Q: What does PBE0 give for Lu on Hf's site next to N on O's site in monoclinic HfO2 in P21/c (remark: the host may rearrange around Lu_Hf–N_O(+4); N_O(+5) may not be converged)?
A: The pairing energy (energy cost of separating the pair) for Lu_{Hf}⁻ + N_{O}⁵⁺ → (Lu_{Hf}-N_{O})⁴⁺ is 1.33 eV.